Calculated properties

1. amorphous Zr81Al13Sc6 oxynitride with 20% N: r2SCAN meta-GGA (remark: a learned potential made the glass) dielectric constant κ (static) 24.2
2. a-Sb₃₉Se₃₇Te₂₄: r2SCAN meta-GGA (remark: a learned potential made the glass) dielectric constant κ (static) 36.4
3. a-Si₀.₅₂Al₀.₃₄B₀.₁₄OxNy (N/(N+O) = 0.05): r2SCAN meta-GGA (remark: a learned potential made the glass) dielectric constant κ (static) 5.00
4. a-Si₀.₇₂Na₀.₁₂Mg₀.₀₈P₀.₀₈O₁.₇₈: r2SCAN meta-GGA (remark: a learned potential made the glass) dielectric constant κ (static) 4.73
5. a-In₀.₈Zn₀.₂O₁.₄: r2SCAN meta-GGA (remark: a learned potential made the glass) dielectric constant κ (static) 14.6
6. a-Ti₀.₆₁Si₀.₃₉O₂: r2SCAN meta-GGA (remark: a learned potential made the glass) dielectric constant κ (static) 12.6
7. a-Hf₀.₅₆Si₀.₄₄OxNy (N/(N+O) = 0.35): r2SCAN meta-GGA (remark: a learned potential made the glass) dielectric constant κ (static) 12.8
8. a-Si₀.₈₂Y₀.₁₃Mg₀.₀₅OxNy (N/(N+O) = 0.45): r2SCAN meta-GGA (remark: a learned potential made the glass) dielectric constant κ (static) 8.01
9. amorphous Y80Si20 oxynitride with 12% N: r2SCAN meta-GGA (remark: a learned potential made the glass) dielectric constant κ (static) 17.2
10. a-In₀.₈₅Mg₀.₁₅O₁.₄₂₅: r2SCAN meta-GGA (remark: a learned potential made the glass) dielectric constant κ (static) 14.8
11. a-Nb₀.₇₉Ti₀.₂₁O₂.₃₉₅: r2SCAN meta-GGA (remark: a learned potential made the glass) dielectric constant κ (static) 26.1
12. a-Ta₀.₅₆Nb₀.₄₄O₂.₅: r2SCAN meta-GGA (remark: a learned potential made the glass) dielectric constant κ (static) 20.1